excess carbon atom in a-Ti$_{42}$Si$_{8}$N$_{50}$, in one cell, at the highest saddle of the easiest endless path, with nearby atoms N 1.33, Ti 2.09, Ti 2.15, Ti 2.22 Å away, without zero-point energy by PBEsol on rescaled r2SCAN geometries (remark: not checked against measurements; a site's energy may be too low, if the glass itself settled; for H in metallic glasses such barriers are mostly above the measured ones; a learned potential made the glass) → activation energy of diffusion 3.08 eV